{"compound": "monoclinic intermetallic PdAu", "space_group": "C2/m", "method": "DFT (PBEsol)", "remark": "without LO-TO splitting", "highest-frequency Γ mode without LO–TO splitting [cm⁻¹]": 200}
{"compound": "cubic strontium calcium gold phosphide SrCaAuP", "space_group": "F-43m", "method": "N12-SX", "remark": "without LO-TO splitting", "highest-frequency Γ mode without LO–TO splitting [cm⁻¹]": 169}
{"compound": "Hg2Zn2STe3", "space_group": "Pm", "system": "at 2 GPa", "method": "PET-OMat-S (machine-learned potential)", "remark": "without LO-TO splitting", "highest-frequency Γ mode without LO–TO splitting [cm⁻¹]": 239}
{"compound": "trigonal zirconium titanium tin selenide ZrTiSnSe6", "space_group": "P3m1", "method": "r²SCAN+D3(BJ)", "remark": "without LO-TO splitting", "highest-frequency Γ mode without LO–TO splitting [cm⁻¹]": 275}